r²SCAN run on Fe3Al [Fm-3m], (110) surface, 8.0 Å film (remark: doubtful: it includes the strain energy of another functional's geometry) finished: specific surface energy = 2.1 J/m^2